First-principles data

With r²SCAN, we obtain for SmYO2F2 (R3m, No. 160) a magnetization M of 0.83 Bohr magnetons per atom.
With LDA, we obtain for Pb2CoWS6 (lead cobalt tungsten sulfide) (Fm-3m, No. 225) (at 8 GPa) a magnetization M of 0.07 Bohr magnetons per atom.